crystal	space group	functional	result
tetragonal lanthanum rhodium copper germanide La2RhCu3Ge4	P-4m2	r2SCAN meta-GGA	n(La 5d) per atom summed over filled states 2.2; occupied La 5d band center relative to the Fermi level -2.70 eV; n(La 4f) per atom summed over filled states 0.2; occupied La 4f band center relative to the Fermi level -1.95 eV; n(Rh 4d) per atom summed over filled states 8.4; occupied Rh 4d band center relative to the Fermi level -2.55 eV
tetragonal MnPt5Cu2 intermetallic	I4/mmm	r2SCAN meta-GGA	atomic volume 14.2 Å³ per atom
Sc3GaO	Pm-3m	r2SCAN meta-GGA	average interband ε₂ between 800 and 2500 nm 12
trigonal lead magnesium cadmium fluoride PbMgCdF6	P-31c	r2SCAN meta-GGA	E_f -2.91 eV per atom
triclinic sodium iron titanium telluride NaFeTiTe3	P-1	r²SCAN shifted to the HSE06 gap	RI at 589 nm (vibration direction 41° from b) 3.51; RI at 589 nm (31° from the c axis) 3.18; refractive index n at 4° from [100] (λ = 589 nm) 3.96
tetragonal Mg2RhHg2 intermetallic	I4/mmm	r2SCAN meta-GGA	average Bader volume of Mg 5.9 Å^3; average Bader volume of Rh 28.7 Å^3; average Bader volume of Hg 26.8 Å^3
monoclinic thallium yttrium hafnium selenide Tl2Y2HfSe6	C2/m	r²SCAN+rVV10	absolute value of eQV_zz/h at the hafnium nucleus 227 MHz; highest-frequency Hf NQR line 47.4 MHz
tetragonal InSb2Te	P4/mmm	r²SCAN+rVV10	n(In 5s) per atom summed over filled states 1.4; occupied In 5s band center relative to the Fermi level -5.06 eV; n(In 5p) per atom summed over filled states 1.7; n(Sb 5s) per atom summed over filled states 1.7; occupied Sb 5s band center relative to the Fermi level -9.20 eV; n(Sb 5p) per atom summed over filled states 3.2
orthorhombic thallium iron tin fluoride Tl2FeSnF6	Pmmn	r²SCAN+U	maximum sphere-projected spin moment 3.44 Bohr magnetons
Ca2ScTaN4	P2/m	r2SCAN meta-GGA	calculated direct gap Eg^dir 0.27 eV; calculated energy gap including spin-orbit interaction 0.27 eV
tetragonal AgTe2Se3	I4/mmm	r²SCAN+rVV10	average Bader volume of Ag 18.9 Å^3; average Bader volume of Te 29.2 Å^3; average Bader volume of Se 25.1 Å^3
tetragonal NpCr2Si2C	P4/mmm	r2SCAN meta-GGA	interband contribution to ε2 at 0.5 eV 48; interband contribution to ε2 at 0.75 eV 32; interband contribution to ε2 at 1 eV 25; interband contribution to ε2 at 1.25 eV 20; interband contribution to ε2 at 1.5 eV 18; interband contribution to ε2 at 2 eV 18